Compound & Symmetry & System & Functional & Result \\
\hline
PtAg & P4/mmm & - & EAM (force field) & bulk modulus 192 GPa \\
ordered Ge$_{0.25}$Si$_{0.75}$C & Pmm2 & - & GFN1-xTB (tight binding) & volume 12.2 Å³ per atom \\
KCuO & C2/c & at 2.5 GPa & LDA & computed smallest direct gap 1.506 eV \\
Bi$_2$SeTe$_2$ & - & 2D form & MS2 & computed smallest direct gap 1.283 eV \\